DFT-HSE06 run on Sr2CaSe3 [P-3m1] finished: average electron effective mass = 0.38 mₑ
DFT-r2SCAN run on K₃Ta₂NbO₉ [No. 164] finished: average electron effective mass = 0.43 mₑ
OFR2 run on SrCaSn [No. 216] finished: average electron effective mass = 0.46 mₑ
DFT-r2SCAN run on InGa5ScN7 [R3m] finished: average electron effective mass = 0.18 mₑ
BEEF-vdW run on LaLu2F3At6 [Cm] (remark: doubtful) finished: average electron effective mass = 3.28 mₑ
HSE06+D3(BJ) run on LuH₂Br [No. 166] finished: average electron effective mass = 0.56 mₑ
DFT-HSE06 run on Ca₂PdO₄ [No. 65] finished: average electron effective mass = 1.24 mₑ
r2SCAN+SOC run on ordered Mg₀.₂₅Hg₀.₅Zn₀.₂₅Te [No. 156] (remark: doubtful: the gap is so narrow that the bands may be inverted) finished: average electron effective mass = 0.04 mₑ